Calculated properties

La4In3 in R-3 by r2SCAN => calculated band-gap energy 0.00 eV
CaCoB4 in Cmmm, spin-orbit: if heavy by phonons alone in r2SCAN, at 300 K => ρph(300 K) from r2SCAN with any SOC correction 24.57 μΩ-cm, r2SCAN electron mean free path at 300 K, including any spin-orbit correction 17.3 nm
BaLa5In2 in P4/mmm by PBEsol => atomic volume 31.8 Å³ per atom
Al4As2S3 in Cmc2_1 by r2SCAN+rVV10 => density 2.89 g cm⁻³, energy relative to competing phases 32 meV per atom, cohesive energy per atom 4.31 eV per atom
SrSb2Te6Se4 in C222_1 by HSEsol => calculated lowest direct bandgap 1.19 eV, bandgap calculated with spin–orbit coupling (SOC) 0.79 eV, density 5.55 g cm⁻³, energy relative to competing phases 162 meV per atom
LiFeRhSi3 in P-3m1 by r2SCAN => maximum local magnetic moment 0.80 Bohr magnetons, μ_0M_s 0.00 T, absolute value of the spin polarization at EF 0.00 %, energy of the lowest non-ferromagnetic order relative to the ferromagnetic state -5 meV per magnetic atom
Sb2PTe3I3 in P31m, (0001) surface plane by r2SCAN+rVV10 => E_surf 0.15 J m-2
CaBeO2 in I-42d by a fit to the RPA's screening (on r2SCAN's bands) => range-separation parameter of the model dielectric function 1.48 Å⁻¹
stannite copper magnesium tin sulfide by r2SCAN => atomic volume 20.6 Å³ per atom
Lu2Mg3Ti2GeO12 in I4_1/acd by r2SCAN => atomic volume 11.4 Å³ per atom
Sc9Ti4N14 in P-1, (20-3) surface by r2SCAN => workfunction 2.99 eV
ScVB4 in P6/mmm, spin-orbit: if heavy by phonons alone in r2SCAN, at 300 K => intrinsic (phonon-limited) resistivity ρ at 300 K 10.80 μΩ-cm, r2SCAN electron mean free path at 300 K, including any spin-orbit correction 18.0 nm
SrBiO2I in Pnma, gap: HSE06, wavelength: 193, period: 100, width: 30, height: 150 by r2SCAN+rVV10 with the gap of HSE06, with independent particles => index of refraction of the film at 193 nm 2.34, extinction coefficient κ of the film at a wavelength of 193 nm 1.34
Heusler alloy Ru2TiGe by r2SCAN+rVV10 => calculated band-gap energy 0.06 eV
ZnBeS2 in Pmn21 by r2SCAN => shear modulus 49 GPa, modulus of elasticity in tension 124 GPa
ScVC2 in P6_3/mmc, spin-orbit: if heavy by r2SCAN => r2SCAN square-wire resistivity ρ (w = 8 nm, T = 300 K, any SOC correction included) 20.5 μΩ-cm